Simulation summary

NbWS2Se2, ultrathin sheet, biaxially strained in plane by +1.6%; r2SCAN meta-GGA (remark: doubtful); work function: 5.63 eV
MoReSe4, ultrathin sheet; GGA-PBE; work function: 4.30 eV
ZrSnTe4, ultrathin sheet; MS2; work function: 5.28 eV
ordered SnTe0.5SSe0.5, ultrathin sheet; GGA-PBEsol (remark: doubtful); work function: 5.30 eV
WTiSe3Te, ultrathin sheet, biaxially strained in plane by +0.75%; revPBE (remark: doubtful); work function: 5.35 eV
Ni2PClBr2, ultrathin sheet, -1.5% in-plane uniaxial strain perpendicular to the shortest lattice vector; RPBE (remark: doubtful); work function: 5.64 eV
PbSnSe2Te, ultrathin sheet; r2SCAN meta-GGA (remark: doubtful); work function: 6.10 eV
CuZnAsBr, ultrathin sheet; PBEsol+SOC (remark: doubtful); work function: 5.07 eV